* a-GaZnO (Ga:Zn = 2:1), Zn atom (bonded to 4 O at 1.95 to 2.09 Å), quenched, defect-free, sample ID 4: HSE06 on r²SCAN geometries (remark: such values missed their lab check; a learned potential made the glass) nuclear quadrupole coupling constant C_Q of ⁶⁷Zn 13.4 MHz
* surface-hydroxylated m-HfO2(-111) (2.3 OH_t and 2.3 OH_br per nm²), O atom (bonded to C, and to Hf of the surface; one of 2 alike) of intact adsorbed Cr(CO)6, adsorbed at a surface density of 0.76 × 10¹⁴ per cm²: HSE06 ΔSCF on r²SCAN+rVV10 geometries (remark: not checked against measurements; a bond of the surface opens) O 1s binding energy shift relative to O bonded to C in gas-phase Cr(CO)6 -1.73 eV
* amorphous SiOCN with 11 at.% H (Si40O40N18C10H14 model), one NO molecule, at one cell's bottleneck, in a ring of 8 Si, 2 C, 1 N and 5 O atoms, centred 1.96 Å from the nearest atom of the undisturbed glass, closest contact N to H 2.33 Å: r²SCAN on r²SCAN+rVV10 geometries (remark: not checked against measurements; the glass is a bond-switching model; the search can miss sites where the gas takes an electron or reacts) gas permeation barrier, taken as the maximum insertion energy along the easiest path through the glass with respect to the free gas 1.01 eV, migration barrier from the lowest-energy site to the highest saddle point on the most favorable path through the glass 1.18 eV
* amorphous In-Ga oxide (In:Ga = 1:2), In atom (bonded to 5 O; 3.80 Å from the defect) at interstitial H (charge -1; as H on metal; nearest metals Ga at 1.5 Å, Ga at 2.8 Å, Ga at 3.0 Å, Ga at 3.3 Å and In at 3.4 Å): r2SCAN (remark: not checked against measurements; a learned potential made the glass; usually not the lowest form at this charge; without the cell's charged background, about 0.2 eV higher per unit of positive charge; with the core hole its sign may differ) initial-state indium 1s core-electron binding energy minus its mean value in the film without defects 0.03 eV, defect-induced initial-state shift in the In 1s binding energy of the same atom -0.10 eV
* OH-terminated Si(111) (one OH per surface Si atom), band of the torsion of OH bonded to Si (mixed with the Mo-Cl stretch of Cl bonded to Mo; the lower in wavenumber of 2 such; one mode per cell) at the reacting site after the step O-H* + MoO2Cl2 → O-MoO2Cl* + HCl, simulation cell of 1.2 nm²: r²SCAN+rVV10 (remark: not checked against measurements; an idealized termination; the product may have lower forms) I_IR per cell (E ⊥ surface) 7.6 km/mol
* 4H-SiC(000-1), with one H on each top C atom, after replacing 9.2 H per nm² by Br, 0.98 nm² cell: rev-vdW-DF2//r²SCAN+rVV10 (remark: a rebuilt layer, which a real surface needn't reach; on the hexagonally stacked one of this polytype's two terraces; r2SCAN+rVV10 missed its lab check on level shifts) shift of the vacuum level from the unmodified surface, relative to the potential deep in the slab 2.21 eV
* gas-phase product complex of the ligand metathesis Co(acac)2 + BCl3 → Co(acac)Cl + BCl2OC(CH3)(CHC(CH3)(O)), quartet; acac: acetylacetonate: ωB97X-D3(BJ) r(Co–O) of the scissile bond 3.01 Å, Co-O Mayer bond order (bond broken by the reaction) 0.00, r(B–Cl) of the scissile bond 3.80 Å, B-Cl Mayer bond order (bond broken by the reaction) 0.03, Co-Cl bond distance (bond that forms during the reaction) 2.22 Å, MBO of the Co–Cl bond that forms in the reaction 0.77
* cubic Sc2O3, vacancy-hydrogen pair (v(Sc)–H(i)), charge -2, C1 symmetry, local vibrational mode: the 3rd highest of 3, a bend or wag of H across its bond to O: HSE06 at r²SCAN's lattice harmonic vibrational frequency 787 cm⁻¹
* amorphous In-Ga oxide (In:Ga = 1:5), Ga atom (bonded to 4 O; 2.79 Å from the defect) at interstitial H (charge +1; as a hydroxyl; nearest metals Ga at 2.2 Å, Ga at 2.5 Å, In at 2.6 Å, Ga at 2.8 Å and Ga at 3.0 Å): HSE06 on r²SCAN geometries (remark: such values missed their lab check; a learned potential made the glass; the sign means little, as η is near 1) ⁷¹Ga quadrupole coupling C_Q (eQV_zz/h) 13.3 MHz
* cubic C [Fd-3m, cubic], magnesium-hydrogen pair (Mg(C)–H(i)), overall spin moment 2 μB when the defect charge is +1, 1 μB when it is 0: HSE06 trap level E_t − E_v (+1/0) 1.18 eV, trap depth E_c − E_t (+1/0) 4.12 eV
* rearranged form of bare β-Si3N4(0001), after adsorbing 12.0 Cl per nm², reaction HCl(g) → Cl(surface) + 1/2 H2(g), 1.50 nm² cell: rev-vdW-DF2//r²SCAN+rVV10 (remark: not checked against measurements; a rebuilt layer, which a real surface needn't reach; its edge-sharing tetrahedra may be unusually reactive) mean ΔE_rxn from zero up to this coverage -0.57 eV
* plasma-free ALD of copper onto Cu(111) with sequential [Cu(iPr-amd)]2 and then SiH4 exposures, doses: 10 Pa for 2 s then 100 Pa for 10 s, with 5 s purges, iPr-amd: N,N'-diisopropylacetamidinate: a mean-field microkinetic model on RPBE//rev-vdW-DF2 (worse than guessing on published processes) (remark: this model missed its lab check; the precursor already loosens a ligand as it lands; the model has no sink for the precursor's carbon, so any that stays limits growth; no growth of Cu, with solid C favoured; that may be false, as this functional puts deposition too far uphill) net Cu growth per cycle at 400 °C 0.00 atoms/nm²
* the aqueous conversion of [Ba(C6H5O7)(OH)(H2O)6]²⁻ (distorted bicapped square antiprismatic, singlet, ligand bound by 1 alcohol OH and 2 carboxyl O, protonated at coordinated alcohol O) to [Ba(C6H5O7)(OH)(H2O)5]²⁻ (dodecahedral, singlet, ligand bound by 2 carboxyl O, protonated at alcohol O), balanced by liquid water; ligand, in any protonation state: citrate: PBE0-D3(BJ)/SMD//B3LYP-D4 with no outer waters (remark: not checked against measurements) standard ΔG at 25 °C 8.0 kJ mol⁻¹
* NH3 adsorbed on the Ir(111) surface with 1.9 preadsorbed Cp ligands per nm², A = 1.61 nm²: optB88-vdW//rev-vdW-DF2 (remark: the same calculation in rev-vdW-DF2 missed its lab check on clean surfaces; the layer has a lower arrangement that the search missed; the clean surface's cell may differ in width) ΔΔE_ads vs. clean surface (positive = weaker binding) 0.33 eV
* 4H-SiC (P63mc) with a substitutional Mg concentration of 1.3×10²¹/cm³ (2.78% of Si lattice sites), dopants: neutral and periodic, site: quasi-cubic, neighbors: 4 C, lattice: undoped r2SCAN, site symmetry: 3m, SOC: off: r2SCAN (remark: not checked against measurements; another form is close in energy, and other methods may prefer it) energy shift of the bottom of the conduction band on doping, with the cores of the host atoms lined up 0.060 eV, band-unfolding weight of the CBM state 98 %, Mg-projected weight of the conduction-band edge 0.5 %, exchange splitting of the conduction band minimum (minority minus majority spin) 0.009 eV
* alpha-cristobalite SiO2 (101) surface carrying 4.9 × 10¹⁴ single silanols/cm², band of the Si-O stretch of O bonded to Hf and Si (mixed with the Hf-O stretch of O bonded to Hf and Si; one mode per cell) at the reacting site after the step O-HfCl3* + H → O-HfCl2* + HCl (earlier: HfCl4 binds at O-H and loses Cl as HCl), simulation cell of 1.6 nm²: rev-vdW-DF2 (remark: not checked against measurements; the product may have lower forms) I_IR per cell (E ⊥ surface) 230 km/mol
* single Si vacancy in the near-interface region of Si3N4 on (111)-oriented Si, 1.7 Å into the Si from interface 1, at a site bonded to 4 Si: HSE06 (remark: one site in one model; one charge is only metastable; the defect moves or rebonds away from this site; this method missed its lab check; includes rebonding) vertical trap level E_T − E_V(Si) for charge -1 → 0 0.59 eV, relaxation energy after the vertical transition from charge -1 to 0 1.68 eV, mass-weighted displacement ΔQ between charge states 0 and -1 13.3 amu^½ Å
* silicon vacancy near the interface between SiO2 and Si0.5Ge0.5(001) strained to the Si lattice, 0.9 Å into the Si0.5Ge0.5 from interface 1, at a site bonded to 1 Ge + 2 O + 1 Si, Fermi level at the VBM of Si0.5Ge0.5, against Si: r2SCAN (remark: one site in one model; not checked against measurements) E_form(q = -2) 2.69 eV
* hexagonal NbSi2 [P6_222, hexagonal], Sb dissolved, chemical potentials bounded by the elemental phases or spontaneous vacancy formation, competing compounds not considered: optB86b-vdW on r²SCAN geometries (remark: not checked against measurements) equilibrium activation energy for diffusion by the interstitial mechanism, relative to its most stable site (Nb-rich limit) 6.07 eV, equilibrium activation energy for diffusion by the interstitial mechanism, relative to its most stable site (Si-rich limit) 5.27 eV
* MgZnO2 (Pmc21) with Cl on 1.56% of the O sites (6.6×10²⁰ cm⁻³), ordered alloy, periodic array of neutral dopants, site beside 2 Mg and 2 Zn, at the undoped r2SCAN lattice, site symmetry m: r2SCAN (remark: not checked against measurements; another form is close in energy, and other methods may prefer it) (E_F − E_CBM)_SOC − (E_F − E_CBM)_noSOC for the rigid-band pristine host with the same number of electrons 0.000 eV
* solid Ga(C14H23N2O2)(Me)2 (C14H23N2O2 has SMILES CC(C1=NC(C(C)C)CO1)=C1[N-]C(C(C)C)CO1), molecular crystal, sp. gr. P212121, primitive cell with 8 formula units, hypothetical packing borrowed from the Al analogue: rev-vdW-DF2 mass per unit volume 1.299 g/cm^3, shortest cell axis length 12.430 Å, second-shortest cell length 16.725 Å, lattice constant along the longest cell axis 17.276 Å
* CH3CH2O adsorbed on a (110) molybdenum surface already carrying 2.3 acetylacetonate groups per square nanometer, 1.75 nm² cell, acac: acetylacetonate: r²SCAN+rVV10//rev-vdW-DF2 (remark: the same calculation in rev-vdW-DF2 missed its lab check on clean surfaces; the layer has a lower arrangement that the search missed) formation energy taking CH4(g), H2O(g) and H2(g) as reference states -0.02 eV
* wurtzite GaN [P63mc], Be on Ga's site next to Be on Ga's site, charge -1, Cs symmetry, local vibrational mode: the 2nd highest of 9: r2SCAN (remark: may lie within the host's longitudinal optical band) harmonic vibrational frequency 765 cm⁻¹
* the reaction AlHF* → AlF* + H* on Al-terminated D023-ZrAl3(110): optB88-vdW//rev-vdW-DF2 (remark: this method puts whole depositions too far uphill) Δ_rE for separately adsorbed species 0.26 eV
* thermal ALD of TiSi2 on Si-terminated C49-TiSi2(021) (axes a < c < b) from Ti(N(CH3)2)3Cp, then SiH4, then H2, doses: 10 Pa for 2 s then 100 Pa for 10 s then 100 Pa for 10 s, with 5 s purges: a mean-field microkinetic model on RPBE//rev-vdW-DF2 (worse than guessing on published processes) (remark: this model missed its lab check; the model has no sink for the precursor's carbon, so any that stays limits growth; no growth of TiSi2; that may be false, as this functional puts deposition too far uphill) net Si growth per cycle at 400 °C 0.00 atoms/nm², net Ti growth per cycle at 400 °C 0.00 atoms/nm²
* HI* → H* + I* on Si-terminated tetragonal WSi2(112) with 4.8 preadsorbed Cl atoms per nm², A = 1.24 nm²: harmonic transition-state theory on rev-vdW-DF2 (remark: this method missed its lab check on clean surfaces' barriers; any barrier to entering the layer is left out) log10 of the reactive sticking probability at 300 °C, assuming no blocking by the layer -3.5
* a-InZnO (In:Zn = 1:3), O atom (bonded to 1 In and 3 Zn; 3.35 Å from the defect) (the higher in coupling of 2 such) at an O vacancy holding one H (charge -1; as H on metal; the missing O was bonded to 1 In and 3 Zn; nearest metals Zn at 1.5 Å, Zn at 1.9 Å, In at 2.2 Å, Zn at 2.7 Å and Zn at 2.9 Å): HSE06 on r²SCAN geometries (remark: such values missed their lab check; a learned potential made the glass; it may ionize in a larger cell; metals trap two of the electrons, and in HSE06 such forms are almost never as stable as charge +1) ¹⁷O NMR quadrupolar coupling parameter C_Q -2.62 MHz
* La-P co-doped m-Hf0.5Zr0.5O2 (P21/c), 9.38 cat% La and 9.38 cat% P, fully relaxed, single Hf13Zr13La3P3O64 SQS: r²SCAN+rVV10 effective CN of La 6.0, mean La bond length 2.344 Å, effective CN of Hf 6.1, mean Hf bond length 2.112 Å, effective CN of Zr 6.2, mean Zr bond length 2.132 Å
* Co substituting for Al at the Σ5 (210)[001] symmetric tilt grain boundary in CsCl-type NiAl, 2.73 solute atoms per nm²: PBEsol (remark: the functionals differ on the solute's moment) magnetic moment of the Co impurity 0.98 μ_B
* ligand-exchange intermediate for AlF3(g) + In(CH3)3(g) → Al(CH3)F2(g) + In(CH3)2F(g), singlet spin state, old bonds retained alongside the new: ωB97X-D3(BJ) r(Al–F) of the scissile bond 1.75 Å, Al-F Mayer bond order (bond broken by the reaction) 0.75, r(In–C) of the scissile bond 2.47 Å, In-C Mayer bond order (bond broken by the reaction) 0.38, Al-C bond distance (bond that forms during the reaction) 2.04 Å, MBO of the Al–C bond that forms in the reaction 0.78
* ZrF4 (amorphous), ligand transfer F* + TiCl4 → Cl* + TiFCl3, which hands Cl to a top Zr atom (originally bonded to 6 F), cell area 1.39 nm²: RPBE//r²SCAN+rVV10 (remark: not checked against measurements; one site of one small amorphous model) pre-reaction adsorption energy, negative for a bound state 0.50 eV, E_rxn, isolated reactants to isolated products 0.10 eV, energy change from the separated reactants to the products as adsorbed, desorption not included 0.78 eV, energy of the desorbed gaseous product relative to its adsorbed state -0.68 eV
* sinoite (Si2N2O), carbon-phosphorus pair (C(N)–P(Si)), charge -1, spin 1/2, about C1 symmetry, nucleus: Si with 1 O at 1.63 Å and 3 N at 1.73 to 1.75 Å, 2.99 Å from the atom with the most spin: DD-PBE0 on HSE06 geometries (remark: this charge is never the stable one) net spin within the atom's Voronoi cell 0.005 electrons